Computed values

We ran PBEsol on a (110)-oriented Fe3Si surface (Fm-3m) (3.9 Å thin film) and found that its density of states N(E) averaged over approximately EF ± 0.2 eV is 1.115 states/eV per atom, its spin polarization around the Fermi energy is -43.10 % and its largest single-site spin moment (m_max) is 2.587 μB. We ran LDA on a (100)-oriented beta-Sn surface (11.9 Å thin film) and found that its density of states N(E) averaged over approximately EF ± 0.2 eV is 0.498 states/eV per atom. When a (11-20)-oriented RuPdSi4 surface (R-3m) (8.1 Å thin film) is calculated with r2SCAN, the density of states N(E) averaged over approximately EF ± 0.2 eV is 0.408 states/eV per atom. We ran PBEsol on a (100)-oriented Ni2GeSi surface (Pmn2_1) (8.4 Å thin film) and found that its density of states N(E) averaged over approximately EF ± 0.2 eV is 0.439 states/eV per atom. When a (11-20)-oriented CuZnS2 surface (P3m1) (3.7 Å thin film) is calculated with PBEsol, the density of states N(E) averaged over approximately EF ± 0.2 eV is 0.527 states/eV per atom. When V2HfTa2C5 (Immm) is calculated with PBE, the density of states N(E) averaged over approximately EF ± 0.2 eV is 0.364 states/eV per atom. When a (100)-oriented MnRuP2 surface (Pmn2_1) (5.9 Å thin film) is calculated with PBEsol (remark: doubtful), the density of states N(E) averaged over approximately EF ± 0.2 eV is 1.195 states/eV per atom. When a (11-20)-oriented L11 NiCu surface (3.7 Å thin film) is calculated with LDA, the density of states N(E) averaged over approximately EF ± 0.2 eV is 1.644 states/eV per atom. When hcp Al is calculated with LDA, the density of states N(E) averaged over approximately EF ± 0.2 eV is 0.396 states/eV per atom and the Fermi-surface average of vF is 15.26 10⁵ m/s. When a (110)-oriented CoCu3 surface (Pmmm) (6.1 Å thin film) is calculated with PBEsol, the density of states N(E) averaged over approximately EF ± 0.2 eV is 0.847 states/eV per atom, the spin polarization around the Fermi energy is -56.10 % and the largest single-site spin moment (m_max) is 1.537 μB. We ran LDA on a (0001) film of AuAg3 (about 10 Å thick, with Cu for the outermost Ag) (remark: doubtful) and found that its density of states N(E) averaged over approximately EF ± 0.2 eV is 0.310 states/eV per atom. We ran LDA on a (010)-oriented MoP2 surface (Cmc2_1) (22.3 Å thin film) and found that its density of states N(E) averaged over approximately EF ± 0.2 eV is 0.232 states/eV per atom. When a 2D sheet of ZrSnS2Se2 (Pm) (1-layer) is calculated with PBE+D3(BJ), the density of states N(E) averaged over approximately EF ± 0.2 eV is 0.179 states/eV per atom. When a (001)-oriented rock-salt TiC surface (Fm-3m) (12.9 Å thin film) is calculated with PBE, the density of states N(E) averaged over approximately EF ± 0.2 eV is 0.146 states/eV per atom. We ran r2SCAN on the (001) surface of Li4RhH4 (I4/m) (8.1 Å film) and found that its density of states N(E) averaged over approximately EF ± 0.2 eV is 0.164 states/eV per atom. When a (100)-oriented HfPtGe2 surface (Pmn2_1) (7.6 Å thin film) is calculated with PBE, the density of states N(E) averaged over approximately EF ± 0.2 eV is 0.556 states/eV per atom.